First-principles data

4H-SiC (P63mc) with As on 0.781% of the C sites (3.8×10²⁰ cm⁻³), periodic array of neutral dopants, site beside 4 Si (hexagonal), at the undoped r2SCAN lattice, a competing form, moved to the site beside 4 Si (quasi-cubic), site symmetry 3m | r²SCAN (remark: not checked against measurements) | energy relative to the preferred form with site symmetry 3m: 0.01 eV | mean nearest-neighbor distance of As: 2.198 Å | shortest nearest-neighbor distance of As: 2.197 Å | longest nearest-neighbor distance of As: 2.202 Å | displacement of As from the lattice site: 0.03 Å
elementary step *SiF3I → *SiF3 + *I on the Ni/Si-terminated (010) facet of NiSi in the cell setting with b < a < c | harmonic transition-state theory on r²SCAN+rVV10//rev-vdW-DF2 (remark: the same calculation in rev-vdW-DF2 missed its lab check on barriers) | log10 of the forward rate constant in s⁻¹ (200 °C): 9.3 | log10 of the forward rate constant in s⁻¹ (300 °C): 9.8 | log10 of the forward rate constant in s⁻¹ (400 °C): 10.2 | log10 of the backward rate constant in s⁻¹ (300 °C, per site at unit coverages): -3.1 | log10 of the reaction probability per collision from the gas (300 °C): -2.6
am-SiO2 with a surface OH concentration of 4.1 per nm², Ru atom (in a molecule with no bond to the surface; bonded to 7 C) of intact adsorbed tricarbonyl(1,3-cyclohexadiene)ruthenium, 0.69 nm⁻² coverage | PBEsol ΔSCF on r²SCAN+rVV10 geometries (remark: its lab check passed, but had no case like this; one small patch, and a learned potential made the glass; the surface is metastable, as it has a lower form; its calibration, in a metal, may not carry over; less sure for a transition metal in a compound) | core-level Ru 3d5/2 binding energy (from the vacuum level of the adsorbate-free surface, calibrated to one measured line): 286.90 eV
free-standing rutile (P42/mnm) TiO2(101) slab with 6 cation layers, 2×1 supercell, 2 HF adsorbed on each surface per 50 Å² cell | LDA on r²SCAN+rVV10 geometries (remark: not checked against measurements; sensitive to the arrangement of H) | magnitude of the difference between its faces' vacuum levels: 0.00 eV